formula  symmetry  system  functional  remark  result
diamond cubic Si  Fd-3m  C on Si's site next to interstitial Cl, charge +1, C1 symmetry, atom: the defect's Cl, with 2 Si as neighbours  r2SCAN meta-GGA  -  angle between two Cl–Si bonds at the central chlorine atom 138 °
*AlH(CH3)2 → *AlH(CH3) + *CH3 on the Al-terminated (110) facet of Al3Ti  -  -  RPBE//rev-vdW-DF2  this method puts whole depositions too far uphill  reaction energy for separately adsorbed reactants and products -0.09 eV
SiC  F-43m  Si-site Se at the (111) ESF, q = 0  HSE06 on r2SCAN geometries  not checked against measurements; the cell has little or no gap; the charge may not stay on the guest; a lower structure may be missing  E_seg at the site nearest the fault plane, negative for binding -0.096 eV
P63mc GaN containing 1.2×10²¹ cm⁻³ of Se_N substitutional defects (2.78% of N sites)  -  periodically repeated neutral dopants, lattice constants fixed at the undoped r2SCAN values, no SOC  HSE06 on r2SCAN geometries  not checked against measurements  Fermi velocity relative to that of the undoped band, corrected for supercell zone folding 1.01; Bloch spectral weight of the unfolded band at the Fermi level EF 93 %; Se-projected weight of the band at EF 0.7 %; replaced-atom character of the undoped band at the Fermi surface 1.8 %
bare Ru(0001)  -  full inhibitor layer of butyltrihydroxysilane (bound by Si(nBu)(OH)3 → SiC4H11O3* + ½ H2), 1.57 nm² cell, 5.1 molecules per nm²  r2SCAN+rVV10  some protons have moved  fractional surface coverage by the molecules' van der Waals spheres 1; diameter of the widest gap between adsorbed molecules 0.2 Å; ⟨z_top⟩ of the adsorbed molecules relative to the surface 8.7 Å
amorphous Al2O3 with 7.2 OH/nm²  -  bis(cyclopentadienyl)dihydridomolybdenum adsorbed on a full inhibitor layer of aniline (bound by aniline + OH* → C6H6N* + H2O; 4.5 per nm²), less one molecule per cell,, 1.11 nm² surface unit cell, gas-phase pressure of 10 Pa  transition-state theory on HSE06-D3(BJ)//r2SCAN+rVV10  not checked against measurements; one patch of a glass that a learned potential made; the slab has a lower form; with estimated vibrations  log10 θ_mol,eq (fractional, non-reactive) at 250 °C -6.6
amorphous gallium-zinc oxide (2:1 Ga:Zn)  -  Ga atom (with a share of the trapped electrons; neighbours O at 1.85, 1.88 and 1.93 Å; nearest metal Ga at 2.64 Å; 1.61 Å from the defect) at an O vacancy (charge 0; the missing O was bonded to 3 Ga; nearest metals Ga at 1.4 Å, Ga at 1.6 Å, Ga at 2.3 Å, Zn at 3.2 Å and Ga at 3.3 Å)  r2SCAN ΔSCF  not checked against measurements; a learned potential made the glass  Ga 2p binding energy relative to the average for gallium in the defect-free film -0.64 eV
Au vacancy on Al/Au-terminated fluorite AuAl2(110)  -  ideal truncation of the bulk crystal  r2SCAN meta-GGA  not checked against measurements; its lowest form is Al vacancy plus Al on Au's site; a lower path may exist; may depend on the cell's size; this ideal face wouldn't be stable in equilibrium  Vineyard frequency prefactor, [-110] crossing hop 83 THz; modulus of the imaginary normal-mode frequency at the saddle-point configuration, across [-110] 0.5 THz
amorphous In-Ga-Zn oxide (In:Ga:Zn = 2:1:2)  -  In atom (neighbours O at 2.02, 2.06, 2.07 and 2.21 Å; nearest metal Zn at 3.22 Å; 4.46 Å from the defect) at an O vacancy (charge +1; the missing O was bonded to 1 In and 3 Zn; nearest metals In at 2.2 Å, Zn at 2.2 Å, Zn at 2.3 Å, Zn at 2.5 Å and Zn at 3.7 Å)  LAK on r2SCAN geometries  a learned potential made the glass; it may ionize in a larger cell; this form is never the stable one in HSE06  s-orbital spin population in the atom's PAW sphere 0.002 electrons; p spin population ρp inside the atom's PAW sphere 0.001 electrons; local d spin magnetization in the PAW sphere 0.001 electrons
a 4-atom Au cluster on bare TiN(100)  -  unreacted with the surface  RPBE  the same calculation in r2SCAN+rVV10 missed its lab check; a larger cell may hold a lower, longer shape  energy of the heaped or upright form less the flat-lying form 1.27 eV
P4mm PbZr0.5Ti0.5O3(001) ferroelectric capacitor with NbO2-terminated SrNbO3(001) top and bottom electrodes in short circuit  -  17 cation planes thick, ending in PbO, ordered alloy, cubic perovskite SrNbO3 strained to fit the film, abrupt single-domain model  r2SCAN+rVV10  the same calculation in HSE06 missed its lab check; sensitive to spin; carriers spilled into the film in r2SCAN+rVV10, so barriers and fields reflect a pinned band edge, not the interface  n-type SBH (polarization away from the interface) 0.11 eV; n-type Schottky barrier with polarisation pointing towards the interface -0.36 eV; hole Schottky barrier height with polarization pointing away from the interface 2.70 eV; hole injection barrier at the electrode to which the polarization points 3.17 eV
clean CoSi2(111) with the surface stacking sequence Si/Co/Si  -  C atom (bonded to 3 H and C) of intact adsorbed Pt(MeCp)Me3, 0.91 nm⁻² coverage  PBEsol ΔSCF on r2SCAN+rVV10 geometries  not checked against measurements  core-level C 1s binding-energy shift (relative to C bonded to 3 H and C in gaseous Pt(MeCp)Me3, after adding the adsorbate-free surface's work function) -0.40 eV
the gas-phase dissociative electron attachment e⁻ + InCl(OiPr) → In(OiPr)⁻ + Cl  -  -  PBE0-D3(BJ)//ωB97X-D3(BJ)  not checked against measurements  thermochemical reaction threshold ΔE(0 K) 1.86 eV
InGaZnO4 quenched into the amorphous state at 3 K ps⁻¹  -  Ga atom (bonded to 5 O; 3.95 Å from the defect) at an O vacancy (charge 0; the missing O was bonded to 1 In, 1 Ga and 2 Zn; nearest metals Zn at 1.7 Å, Ga at 1.8 Å, Zn at 2.3 Å, In at 2.4 Å and Zn at 2.9 Å)  HSE06 on r2SCAN geometries  such values missed their lab check; a learned potential made the glass  ⁷¹Ga NMR quadrupolar coupling parameter C_Q -13.9 MHz
hydrogen interstitial (H_i) in a-In-Ga-Zn-O with In:Ga:Zn = 3:1:1  -  independent structural model 1 with 168 atoms  r2SCAN + transition-state theory  a learned potential made the glass; the activation energy is too high, to judge by measurements  activation energy for defect diffusion (charge +1, 100–400 °C) 1.25 eV; base-10 logarithm of the diffusivity prefactor D0 in cm²/s in the +1 charge state, 100–400 °C -1.3
EtCOOH adsorbed on diamond(100)-(2×1), with one H on each dimer atom  -  coverage 0.99 per nm², intact  ωB97M-V//r2SCAN+rVV10  not checked against measurements  electronic adsorption energy ΔE_ads, exothermic negative -0.44 eV